LaSiBO5 stillwellite [P3_1] was studied in r2SCAN meta-GGA, where its formation energy equals -3.25 eV per atom. Within r2SCAN meta-GGA, Cs4LiSnWO3F9 [R3m] is found to have a formation energy of -2.87 eV per atom. NaSr3SiS3 [Pban] was studied in r2SCAN meta-GGA, where its formation energy equals -1.84 eV per atom. BiNbO4 [C2/c] was studied in r2SCAN meta-GGA, where its formation energy equals -2.29 eV per atom. Within r2SCAN meta-GGA, Mn3Pd6Pb [P4/mmm] is found to have a formation energy of -0.45 eV per atom. TaS2 [P-62c] was studied in r²SCAN+rVV10, where its formation energy equals -1.20 eV per atom. When TaS2 (phase not stated) is measured, the formation enthalpy is -354 kJ/mol (298.15 K). Within r²SCAN+rVV10, AgScTe2 [P-3m1] is found to have a formation energy of -0.92 eV per atom. Within DFT (PBEsol), Dy5Lu3Ir2In2 [F-43m] is found to have a formation energy of -0.58 eV per atom. Within r²SCAN+rVV10, K2Ga7Sn [P-4m2] is found to have a formation energy of -0.19 eV per atom. La6Sn2C [Fm-3m] was studied in r2SCAN meta-GGA, where its formation energy equals -0.58 eV per atom. Within r2SCAN meta-GGA, Ni5GeSb [Cmcm] is found to have a formation energy of -0.14 eV per atom. Cs8Zr3Ti12TaAsO35 [P1] was studied in r2SCAN meta-GGA, where its formation energy equals -3.05 eV per atom.